Computed values

transition-state theory on r2SCAN+rVV10 run on clean Ru(0001) surface, reaction [C4H7O2]* + HfCl4 → Cl* + [C4H7O2]HfCl3* at a full inhibitor layer of butanoic acid (bound by nPrCOOH → C4H7O2* + ½ H2; 6.3 per nm²), cell footprint 1.57 nm², gas pressure set to 10 Pa (remark: not checked against measurements; from a constrained structure, not a true saddle; with estimated vibrations) finished: log10 of the prefactor of the reaction from the adsorbed state in s⁻¹ at 250 °C = 12.0, log10 of the rate constant from the adsorbed state in s⁻¹ at 250 °C = -26.1
DFT (LDA) run on Ba-doped SrTiO3 perovskite (4 Ba replacing Sr per 8 f.u.), one quasi-random cell, (001) film at -3% biaxial strain, space group P42mc, pseudocubic axes a ≤ b (remark: the same calculation in PBEsol on the r2SCAN+rVV10 structure missed its lab check; for one orientation of the dopants) finished: electronic dielectric constant along a = 6.19, high-frequency relative permittivity ε∞ in the b direction = 6.19, high-frequency relative permittivity parallel to the c axis = 5.32
DFT-r2SCAN run on monoclinic ZrO2 [P21/c], Cd on Zr's site finished: N_unpaired (q = 0) = 0.0, N_unpaired (q = -1) = 1, N_unpaired (q = -2) = 0.0
optB88-vdW//rev-vdW-DF2 run on SiH3N(CH3)2 adsorbed at the Si-terminated (011) face of MnP-structured RhSi, with axes b < a < c (remark: the same calculation in rev-vdW-DF2 missed its lab check on binding energies; some starts fell apart, so it may be short-lived) finished: harmonic Gibbs free energy of adsorption at 10 Pa and 200 °C = -0.27 eV, harmonic Gibbs free energy of adsorption at 10 Pa and 300 °C = 0.02 eV, harmonic Gibbs free energy of adsorption at 10 Pa and 400 °C = 0.31 eV
PBEsol on HSE06 geometries run on α-Al2O3 [R-3c], C_{O} defect, charge +3, spin 1/2, about C1 symmetry, nucleus: C with 2 O at 1.41 to 1.43 Å and 2 Al at 2.16 to 2.18 Å, part of the defect and with the most spin finished: isotropic HFCC for ¹³C = 93.0 MHz, dipolar part of the ¹³C hyperfine interaction, (A∥ − A_iso)/2 = 64.9 MHz, spin density integrated over the atom's Voronoi cell = 0.566 electrons
RPBE ΔSCF on r2SCAN+rVV10 geometries run on bare Al(111), N atom (bonded to 2 C and Hf; one of 2 alike) of intact adsorbed Hf(NMe2)4, coverage 0.91 per nm² (remark: its lab check passed, but had no case like this; the hole is probably overscreened in this small cell; a charge-transfer final state, so the main line may lie higher) finished: N 1s core-level binding energy (CLBE, Fermi-level reference, aligned to one measured peak) = 398.60 eV
PBEsol (partly with r2SCAN force constants) + T-matrix and Boltzmann transport run on 4H-SiC, Ni_{i} defect, 4H phase, neutral defects at a density of 1×10^20 cm^-3, orientationally averaged (remark: the same calculation in r2SCAN missed its lab check; from a small supercell, whose images affect the defect strongly) finished: lattice thermal conductivity at room temperature with defect scattering from force-constant changes only (defect mass neglected) = 314 W m-1 K-1
r2SCAN+rVV10 run on HfI4 adsorbed on bare Cu2O(111), coverage 0.81 per nm², reacted: CuHfI4 (with Cu from the surface, on Cu and O) (remark: not checked against measurements; the surface is metastable, as it has a lower form; other products may be lower) finished: ΔE_ads, reactive, from the gas phase (exothermic < 0) = -5.32 eV